Simulation summary

transition-state theory on ωB97M-V//r2SCAN+rVV10 predicts that the reaction Mo(CO)6 → MoC6O6(NH2)* (in which the surface's Si-N bond parts, with what it took from the surface in brackets) at a full inhibitor layer of methanesulfonic acid (bound by MeSO3H + NH2* → CH3SO3* + NH3; 3.4 per nm²), less one molecule per cell, on amorphous Si3N4 with 4.3 NH2 and 4.3 NH per nm² (1.16 nm² cell, gas at 10 Pa) (remark: not checked against measurements; its edge-sharing tetrahedra may be unusually reactive; one patch of a glass that a learned potential made; the product can fall back, so it assumes a further step that takes 1 s; the slab has a lower form; with estimated vibrations) has a log10 of the net rate per site in s⁻¹ at 150 °C, ignoring competing reactions of -18.8, a log10 of the net rate per site in s⁻¹ at 250 °C, ignoring competing reactions of -17.3 and a log10 of the net rate per site in s⁻¹ at 350 °C, ignoring competing reactions of -16.6.
transition-state theory on rev-vdW-DF2//r2SCAN+rVV10 predicts that the reaction [CHO2]* + MoO2Cl2 → Cl* + [CHO2]MoO2Cl* at a full inhibitor layer of HCOOH (bound by HCOOH + OH* → CHO2* + H2O; 4.5 per nm²), less one molecule per cell, on amorphous Al2O3 with 7.2 OH per nm² (1.11 nm² cell, gas at 10 Pa) (remark: not checked against measurements; one patch of a glass that a learned potential made; other bonds change too; the product can fall back, so it assumes a further step that takes 1 s; the slab has a lower form; with estimated vibrations) has a log10 of the net rate per site in s⁻¹ at 250 °C, ignoring competing reactions of -12.0, a log10 of the net rate per site in s⁻¹ at 400 °C, ignoring competing reactions of -12.3 and a log10 of the net rate per site in s⁻¹ at 550 °C, ignoring competing reactions of -12.5.
transition-state theory on r2SCAN+rVV10 gives the reaction O-H* + TiBr4 → O-TiBr3* + HBr on amorphous SiO2 with 4.1 OH per nm² (1.45 nm² cell, gas at 10 Pa) (remark: this method missed its lab check on sticking probabilities; a higher saddle may lie on the way; a lower path may exist; one patch of a glass that a learned potential made; the adsorbed and transition states count from slightly different forms of the surface; the slab has a lower form) a log10 of the net rate per site in s⁻¹ at 150 °C, ignoring competing reactions of 2.0, a log10 of the net rate per site in s⁻¹ at 250 °C, ignoring competing reactions of 1.4, a log10 of the net rate per site in s⁻¹ at 350 °C, ignoring competing reactions of 1.0 and a log10 of the net rate per site in s⁻¹ at 450 °C, ignoring competing reactions of 0.7.
transition-state theory on r2SCAN+rVV10 gives the reaction C2H3O2* → C2H3O* + O* at a full inhibitor layer of acetic acid (bound by AcOH → C2H3O2* + ½ H2; 7.4 per nm²) on bare (110) face of tungsten (supercell area of 1.48 nm²) (remark: this method missed its lab check on layers' densities and losses; faster ways of decomposing weren't searched; the loss may only thin the layer; the product can fall back, so it assumes a further step that takes 1 s; the products may lie far above their lowest places) a log10 of the net rate per site in s⁻¹ at 150 °C, ignoring competing reactions of -23.8, a log10 of the net rate per site in s⁻¹ at 250 °C, ignoring competing reactions of -19.2, a log10 of the net rate per site in s⁻¹ at 350 °C, ignoring competing reactions of -16.1 and a log10 of the net rate per site in s⁻¹ at 450 °C, ignoring competing reactions of -13.9.
transition-state theory on optB88-vdW//r2SCAN+rVV10 predicts that the reaction HfCp2Cl2 → C10H9Cl2Hf* + H* (by C-H scission; HfCp2Cl2 = dichlorobis(cyclopentadienyl)hafnium) at a full inhibitor layer of acetic acid (bound by AcOH → C2H3O2* + ½ H2; 7.6 per nm²) on bare Ru(0001) (1.57 nm² cell, gas at 10 Pa) (remark: not checked against measurements; a surface atom is drawn up, over an unknown barrier; from a constrained structure, not a true saddle; the final products' energy is unknown; with estimated vibrations) has a log10 of the net rate per site in s⁻¹ at 150 °C, ignoring competing reactions of -62.4, a log10 of the net rate per site in s⁻¹ at 250 °C, ignoring competing reactions of -50.8 and a log10 of the net rate per site in s⁻¹ at 350 °C, ignoring competing reactions of -42.9.
transition-state theory on optB88-vdW//r2SCAN+rVV10 predicts that the reaction Si-H* + SiMe3(NMe2) → Si-SiMe3* + HNMe2 (SiMe3(NMe2) = (dimethylamino)trimethylsilane) on NH2/H-terminated Si(100)-(2×1) (one of each per dimer, all NH2 on the same side of the dimer row) (lateral cell area 1.18 nm², under 10 Pa of gas) (remark: r2SCAN+rVV10 missed its lab check on sticking probabilities; a higher saddle may lie on the way; the saddle covers only part of the step; with estimated vibrations) has a log10 of the net rate per site in s⁻¹ at 150 °C, ignoring competing reactions of -14.2, a log10 of the net rate per site in s⁻¹ at 250 °C, ignoring competing reactions of -12.2, a log10 of the net rate per site in s⁻¹ at 350 °C, ignoring competing reactions of -10.7 and a log10 of the net rate per site in s⁻¹ at 450 °C, ignoring competing reactions of -9.7.
transition-state theory on HSE06-D3(BJ)//r2SCAN+rVV10 gives the reaction O-H* + HfCp(NMe2)3 → O-Hf(C5H5)(NMe2)2* + HNMe2 (HfCp(NMe2)3 = (cyclopentadienyl)tris(dimethylamido)hafnium) at a full inhibitor layer of iodoethane (bound by EtI → C2H5* + I*; 1.7 per nm²), less one molecule per cell, on amorphous HfO2 with 6.7 OH per nm² (1.19 nm² cell, gas at 10 Pa) (remark: not checked against measurements; one patch of a glass that a learned potential made; with estimated vibrations) a log10 of the net rate per site in s⁻¹ at 150 °C, ignoring competing reactions of 4.1, a log10 of the net rate per site in s⁻¹ at 250 °C, ignoring competing reactions of 4.1 and a log10 of the net rate per site in s⁻¹ at 350 °C, ignoring competing reactions of 3.3.
transition-state theory on r2SCAN+rVV10 gives the reaction RuCp2 → C10H9Ru* + H* (by C-H scission, with the H going to the surface's N; RuCp2 = bis(cyclopentadienyl)ruthenium) at a full inhibitor layer of aniline (bound by aniline → C6H6N* + ½ H2; 4.5 per nm²), less one molecule per cell, on TiN (100), bare (lateral cell area 1.78 nm², under 10 Pa of gas) (remark: not checked against measurements; the product can fall back, so it assumes a further step that takes 1 s; with estimated vibrations) a log10 of the net rate per site in s⁻¹ at 150 °C, ignoring competing reactions of -25.6, a log10 of the net rate per site in s⁻¹ at 250 °C, ignoring competing reactions of -21.1 and a log10 of the net rate per site in s⁻¹ at 350 °C, ignoring competing reactions of -19.4.